Crystal	Symmetry	Case	Functional	Remark	Result	lab value
Pt7Au	Fm-3m	-	PBEsol	-	DOS within ~0.2 eV of EF 1.437 states/eV per atom; G_Hill 65.25 GPa; Hill-averaged Young's modulus 181.3 GPa; elastic modulus C11 326.3 GPa; elastic modulus C12 245.6 GPa; elastic modulus C44 90.02 GPa	-
B2 PtAl	Pm-3m	-	r2SCAN	-	DOS within ~0.2 eV of EF 0.316 states/eV per atom; mean magnitude of the group velocity on the Fermi surface 9.963 10⁵ m/s	-
CrB-type yttrium monosilicide	-	+3% (100) biaxial strain	WC	-	DOS within ~0.2 eV of EF 0.613 states/eV per atom; mean magnitude of the group velocity on the Fermi surface 3.947 10⁵ m/s	-
CuPdLa2Ge2	P-6m2, #187	+1.6% axial strain in the [1-100] direction	LDA	-	DOS within ~0.2 eV of EF 0.638 states/eV per atom	-
Hg3La2Ca	P4/mmm, #123	-	LDA	-	DOS within ~0.2 eV of EF 0.978 states/eV per atom	-
In5N3As2	R-3m, #166	-	r2SCAN	-	DOS within ~0.2 eV of EF 0.246 states/eV per atom	-
ZnAuLu2	Pm, #6	-	WC	-	DOS within ~0.2 eV of EF 0.658 states/eV per atom; mean magnitude of the group velocity on the Fermi surface 3.342 10⁵ m/s	-
Ge2SSe2Te	P3m1	-	LDA	-	DOS within ~0.2 eV of EF 0.415 states/eV per atom	-
LaIr	P63/mmc	-	PBEsol+U	-	DOS within ~0.2 eV of EF 0.351 states/eV per atom; mean magnitude of the group velocity on the Fermi surface 4.993 10⁵ m/s	-
Al2Hf3ZrC2	P3m1, #156	constrained to the ZrNb3Al2C2 lattice	HSE06	-	DOS within ~0.2 eV of EF 0.264 states/eV per atom	-
Al4PtSi	P4/mmm, #123	-	HSE06	-	DOS within ~0.2 eV of EF 0.166 states/eV per atom; G_Hill 59.94 GPa; Hill-averaged Young's modulus 152.9 GPa; elastic modulus C11 194.5 GPa; elastic modulus C12 70.97 GPa; elastic modulus C13 81.33 GPa	-
Rh2LaSiAs	I4mm, #107	-	HSE06	-	DOS within ~0.2 eV of EF 0.410 states/eV per atom	-
orthorhombic nickel monogermanide	-	-1% (001) biaxial strain	HSE06	-	DOS within ~0.2 eV of EF 0.195 states/eV per atom; strain energy Es 2.375 meV atom⁻¹; average in-plane stress (tensile positive) -2.837 GPa	-
MgY2Rh2	Immm	at 6 GPa	PBEsol	-	DOS within ~0.2 eV of EF 0.523 states/eV per atom	-
CrMoV2	Fm-3m, #225	+1.5% axial strain in the [110] direction	LDA	-	DOS within ~0.2 eV of EF 0.731 states/eV per atom; mean magnitude of the group velocity on the Fermi surface 5.745 10⁵ m/s; strain energy Es 1.540 meV atom⁻¹; tension-positive uniaxial stress 2.381 GPa	-
Al2Cu2NiRhTa2	P-4m2, #115	-	r2SCAN	-	DOS within ~0.2 eV of EF 0.315 states/eV per atom	-
rock-salt TiN	Fm-3m	-	PBEsol	-	DOS within ~0.2 eV of EF 0.401 states/eV per atom; mean magnitude of the group velocity on the Fermi surface 7.327 10⁵ m/s; G_Hill 199.4 GPa; Hill-averaged Young's modulus 489.9 GPa; elastic modulus C11 640.2 GPa; elastic modulus C12 131.1 GPa	shear modulus 173 GPa (Brillouin scattering), Young's modulus 450 GPa (298 K), C11 625 GPa (cubic), C12 165 GPa (cubic)
LaHfPd2	P4/mmm	-	r2SCAN	-	DOS within ~0.2 eV of EF 0.797 states/eV per atom; ħω_p (directional average) 4.958 eV; ħω_p,ab 5.439 eV; bare c-axis plasma frequency ωp,c 3.818 eV; bulk resistivity × MFP, directional mean 10.97 10⁻¹⁶ Ω m²; basal-plane ρλ 9.497 10⁻¹⁶ Ω m²	-
InCu2Sr2Si	P4mm, #99	-	optB86b-vdW	-	DOS within ~0.2 eV of EF 0.522 states/eV per atom	-
TaWTiC3	Imm2, #44	-	mBEEF	-	DOS within ~0.2 eV of EF 0.332 states/eV per atom	-
AlAg5	P4/mmm, #123	+1.5% axial strain in the [100] direction	LDA	-	DOS within ~0.2 eV of EF 0.279 states/eV per atom; strain energy Es 0.474 meV atom⁻¹; tension-positive uniaxial stress 0.334 GPa	-
rocksalt scandium mononitride	-	+3% axial strain in the [111] direction	LDA	-	DOS within ~0.2 eV of EF 0.035 states/eV per atom; strain energy Es 12.58 meV atom⁻¹; tension-positive uniaxial stress 12.49 GPa	-
CaAuAs	P-6m2	+1.5% uniaxial strain along [1-100]	r²SCAN+D3(BJ)-ATM+SOC	-	DOS within ~0.2 eV of EF 0.241 states/eV per atom; mean magnitude of the group velocity on the Fermi surface 4.385 10⁵ m/s; strain energy Es 1.507 meV atom⁻¹; tension-positive uniaxial stress 1.423 GPa	-
Y2IrPdC	P4/mmm	-	LDA	-	DOS within ~0.2 eV of EF 0.422 states/eV per atom	-
Nb4Se3S	P-6m2, #187	at 10 GPa	r2SCAN	doubtful: the average over energy may be far from the value at the Fermi level itself, and can even change the other way	DOS within ~0.2 eV of EF 0.477 states/eV per atom	-
Sc4SSe5	C2/m, #12	-	r2SCAN	-	DOS within ~0.2 eV of EF 0.061 states/eV per atom	-
TiPtAuLi	I-4m2	-	HSE06	-	DOS within ~0.2 eV of EF 0.500 states/eV per atom; mean magnitude of the group velocity on the Fermi surface 6.767 10⁵ m/s	-
Sn2Pd	Fm-3m, #225	-	rSCAN	-	DOS within ~0.2 eV of EF 0.367 states/eV per atom; mean magnitude of the group velocity on the Fermi surface 10.18 10⁵ m/s	-
vulcanite copper(II) telluride	-	-	rVV10	doubtful	DOS within ~0.2 eV of EF 0.399 states/eV per atom	-
Ti4Mg3	P6/mmm	-	r2SCAN	-	DOS within ~0.2 eV of EF 1.352 states/eV per atom	-
InNaBa2	Fm-3m, #225	-	LDA	-	DOS within ~0.2 eV of EF 0.955 states/eV per atom; mean magnitude of the group velocity on the Fermi surface 2.905 10⁵ m/s	-
InPd3	Pm-3m, #221	-	LDA	-	DOS within ~0.2 eV of EF 0.811 states/eV per atom; mean magnitude of the group velocity on the Fermi surface 3.587 10⁵ m/s	-